## Ge4HfO16Si2Sn (space group Cm)
MACE-MPA-0 (machine-learned potential) results
SnGe2SiO8–HfGe2SiO8 mixing energy (Pm endmembers as reference): 1.882 meV per atom